[r2SCAN] a-In–Ga–Zn–O with cation ratio In:Ga:Zn = 3:2:1, Ga atom (bonded to 4 O; 3.33 Å from the defect) at an O vacancy (charge 0; the missing O was bonded to 1 In and 2 Ga; nearest metals Ga at 1.5 Å, Ga at 1.7 Å, In at 2.7 Å, Ga at 3.3 Å and Zn at 3.6 Å) (remark: such values missed their lab check; a learned potential made the glass): quadrupole coupling C_Q of ⁷¹Ga = -9.5 MHz, field-gradient asymmetry η = 0.40
[r2SCAN] amorphous In-Ga-O with In:Ga = 1:2, Ga atom (bonded to 5 O at 1.89 to 2.12 Å), defect-free, quenched sample 5 (remark: such values missed their lab check; a learned potential made the glass): quadrupole coupling C_Q of ⁷¹Ga = -21.8 MHz, field-gradient asymmetry η = 0.46
[HSE06 on r2SCAN geometries] a-In–Ga–Zn–O with cation ratio In:Ga:Zn = 1:4:1, Ga atom (bonded to 5 O; 3.85 Å from the defect) at an O vacancy holding one H (charge +1; as H on metal; the missing O was bonded to 1 In, 1 Ga and 2 Zn; nearest metals Zn at 1.9 Å, Zn at 1.9 Å, In at 2.2 Å, Ga at 2.5 Å and Ga at 3.6 Å) (remark: such values missed their lab check; a learned potential made the glass; the sign means little, as η is near 1): quadrupole coupling C_Q of ⁷¹Ga = -8.8 MHz
[HSE06 on r2SCAN geometries] amorphous In-Ga-O with In:Ga = 2:1, Ga atom (bonded to 4 O; 3.65 Å from the defect) at an O vacancy (charge 0; the missing O was bonded to 3 In; nearest metals In at 1.7 Å, In at 2.0 Å, In at 2.2 Å, In at 3.2 Å and In at 3.3 Å) (remark: such values missed their lab check; a learned potential made the glass): quadrupole coupling C_Q of ⁷¹Ga = 10.7 MHz
[LAK on r2SCAN geometries] amorphous Ga-Zn-O with Ga:Zn = 1:1, Ga atom (neighbours O at 1.82, 1.84, 1.85 and 1.86 Å; nearest metal Ga at 2.80 Å; 2.42 Å from the defect) at interstitial H (charge +1; as a hydroxyl; nearest metals Ga at 2.4 Å, Zn at 2.6 Å, Ga at 2.7 Å, Zn at 2.9 Å and Ga at 3.1 Å) (remark: such values missed their lab check; a learned potential made the glass): quadrupole coupling C_Q of ⁷¹Ga = -9.5 MHz, field-gradient asymmetry η = 0.45
[r2SCAN] a-In–Ga–Zn–O with cation ratio In:Ga:Zn = 3:1:1, Ga atom (bonded to 5 O; 3.67 Å from the defect) at an O vacancy with one H 3.6 Å away (charge -1; as H on metal; the missing O was bonded to 3 In; the metals nearest to the vacant site are Ga at 1.7 Å, In at 1.7 Å, In at 2.3 Å, In at 3.1 Å and In at 3.1 Å) (remark: such values missed their lab check; a learned potential made the glass; it may ionize in a larger cell; metals trap two of the electrons, and in HSE06 such forms are almost never as stable as charge +1; the sign means little, as η is near 1): quadrupole coupling C_Q of ⁷¹Ga = -6.6 MHz, field-gradient asymmetry η = 0.99
[HSE06 on r2SCAN geometries] a-In–Ga–Zn–O with cation ratio In:Ga:Zn = 2:1:2, Ga atom (bonded to 4 O; 2.91 Å from the defect) at interstitial H (charge +1; as a hydroxyl; nearest metals Ga at 2.4 Å, Zn at 2.4 Å, Ga at 2.9 Å, Zn at 3.0 Å and In at 3.3 Å) (remark: such values missed their lab check; a learned potential made the glass): quadrupole coupling C_Q of ⁷¹Ga = 14.8 MHz
[LAK on r2SCAN geometries] amorphous In-Ga oxide (In:Ga = 1:5), Ga atom (bonded to 5 O; 3.10 Å from the defect) at interstitial H (charge -1; as H on metal; nearest metals Ga at 1.5 Å, Ga at 2.7 Å, Ga at 2.8 Å, Ga at 2.9 Å and Ga at 3.1 Å) (remark: such values missed their lab check; a learned potential made the glass; usually not the lowest form at this charge; the sign means little, as η is near 1): quadrupole coupling C_Q of ⁷¹Ga = 18.4 MHz
[HSE06 on r2SCAN geometries] amorphous InGaZnO4 of low density (4.75 g/cm³), Ga atom (bonded to 4 O; 3.88 Å from the defect) at an O vacancy with one H 4.1 Å away (charge +1; as H on metal; the missing O was bonded to 2 Ga and 1 Zn; the metals nearest to the vacant site are Zn at 2.0 Å, Ga at 2.5 Å, Ga at 3.3 Å, In at 3.6 Å and In at 3.7 Å) (remark: such values missed their lab check; a learned potential made the glass; includes a lasting rearrangement of the glass; the sign means little, as η is near 1): quadrupole coupling C_Q of ⁷¹Ga = 22.1 MHz
[HSE06 on r2SCAN geometries] amorphous Ga-Zn-O with Ga:Zn = 2:1, Ga atom (bonded to 4 O; 3.54 Å from the defect) at an O vacancy with one H 3.4 Å away (charge +1; as H on metal; the missing O was bonded to 2 Ga and 1 Zn; the metals nearest to the vacant site are Ga at 1.7 Å, Ga at 2.0 Å, Zn at 2.1 Å, Ga at 3.3 Å and Zn at 3.4 Å) (remark: such values missed their lab check; a learned potential made the glass): quadrupole coupling C_Q of ⁷¹Ga = -21.8 MHz
[HSE06 on r2SCAN geometries] amorphous In-Ga-Zn oxide (In:Ga:Zn = 1:3:6), Ga atom (bonded to 4 O at 1.77 to 1.88 Å), defect-free, quenched sample 6 (remark: such values missed their lab check; a learned potential made the glass; the sign means little, as η is near 1): quadrupole coupling C_Q of ⁷¹Ga = -17.2 MHz
[HSE06 on r2SCAN geometries] a-In–Ga–Zn–O with cation ratio In:Ga:Zn = 2:3:1, Ga atom (bonded to 5 O at 1.85 to 2.02 Å), defect-free, quenched sample 3 (remark: such values missed their lab check; a learned potential made the glass): quadrupole coupling C_Q of ⁷¹Ga = -12.3 MHz
[HSE06 on r2SCAN geometries] amorphous Ga-Zn-O with Ga:Zn = 5:1, Ga atom (bonded to 5 O at 1.86 to 2.14 Å), defect-free, quenched sample 7 (remark: such values missed their lab check; a learned potential made the glass): quadrupole coupling C_Q of ⁷¹Ga = 23.1 MHz
[r2SCAN] amorphous Ga2O3, Ga atom (bonded to 4 O; to 5 O without the defect; 2.55 Å from the defect) at an O vacancy holding one H (charge -1; as H on metal; the missing O was bonded to 3 Ga; nearest metals Ga at 1.9 Å, Ga at 1.9 Å, Ga at 2.0 Å, Ga at 2.6 Å and Ga at 3.2 Å) (remark: such values missed their lab check; a learned potential made the glass; metals trap two of the electrons): quadrupole coupling C_Q of ⁷¹Ga = 14.2 MHz, field-gradient asymmetry η = 0.75
[r2SCAN] a-In–Ga–Zn–O with cation ratio In:Ga:Zn = 1:3:2, Ga atom (bonded to 4 O at 1.83 to 1.86 Å), defect-free, quenched sample 6 (remark: such values missed their lab check; a learned potential made the glass): quadrupole coupling C_Q of ⁷¹Ga = 6.9 MHz, field-gradient asymmetry η = 0.26
[r2SCAN] a-In–Ga–Zn–O with cation ratio In:Ga:Zn = 5:1:3, Ga atom (bonded to 5 O; 2.32 Å from the defect) at interstitial H (charge -1; as a hydroxyl; nearest metals Ga at 2.3 Å, Zn at 2.4 Å, In at 2.7 Å, Zn at 2.8 Å and In at 2.9 Å) (remark: such values missed their lab check; a learned potential made the glass; it may ionize in a larger cell; metals trap two of the electrons, and in HSE06 such forms are almost never as stable as charge +1; includes a lasting rearrangement of the glass): quadrupole coupling C_Q of ⁷¹Ga = -18.4 MHz, field-gradient asymmetry η = 0.35
[r2SCAN] amorphous Ga-Zn-O with Ga:Zn = 1:5, Ga atom (bonded to 4 O; to 5 O without the defect; 3.33 Å from the defect) at interstitial H (charge -1; as a hydroxyl; nearest metals Zn at 2.5 Å, Zn at 2.6 Å, Zn at 2.7 Å, Zn at 2.8 Å and Zn at 2.9 Å) (remark: such values missed their lab check; a learned potential made the glass; metals trap two of the electrons, and in HSE06 such forms are almost never as stable as charge +1; includes a lasting rearrangement of the glass): quadrupole coupling C_Q of ⁷¹Ga = 19.5 MHz, field-gradient asymmetry η = 0.40
[r2SCAN] a-In–Ga–Zn–O with cation ratio In:Ga:Zn = 1:1:2, Ga atom (with a share of the trapped electrons; neighbours O at 1.87, 1.89 and 1.94 Å; nearest metal Zn at 2.34 Å; 2.52 Å from the defect) at interstitial H (charge -1; as a hydroxyl; nearest metals Ga at 2.3 Å, Zn at 2.5 Å, Ga at 2.5 Å, Ga at 2.8 Å and Zn at 3.0 Å) (remark: such values missed their lab check; a learned potential made the glass; metals trap two of the electrons, and in HSE06 such forms are almost never as stable as charge +1; includes a lasting rearrangement of the glass): quadrupole coupling C_Q of ⁷¹Ga = -22.3 MHz, field-gradient asymmetry η = 0.62
[HSE06 on r2SCAN geometries] amorphous Ga-Zn oxide (Ga:Zn = 1:2), Ga atom (with a share of the trapped electrons; neighbours O at 1.86, 1.87 and 1.92 Å; nearest metal Ga at 2.62 Å; 1.56 Å from the defect) at an O vacancy (charge 0; the missing O was bonded to 3 Ga and 1 Zn; nearest metals Ga at 1.6 Å, Ga at 1.7 Å, Ga at 2.1 Å, Zn at 2.4 Å and Ga at 3.1 Å) (remark: such values missed their lab check; a learned potential made the glass): quadrupole coupling C_Q of ⁷¹Ga = -12.4 MHz, field-gradient asymmetry η = 0.58
[r2SCAN] amorphous In-Ga-O with In:Ga = 1:1, Ga atom (neighbours O at 1.86, 1.89, 1.97 and 2.16 Å; H at 1.65 Å; nearest metal In at 2.90 Å; 1.65 Å from the defect) at an O vacancy holding two H (charge 0; as two H on metals; the missing O was bonded to 2 In and 2 Ga; nearest metals Ga at 2.2 Å, Ga at 2.2 Å, In at 2.3 Å, In at 2.8 Å and In at 3.4 Å) (remark: such values missed their lab check; a learned potential made the glass): quadrupole coupling C_Q of ⁷¹Ga = -23.1 MHz, field-gradient asymmetry η = 0.72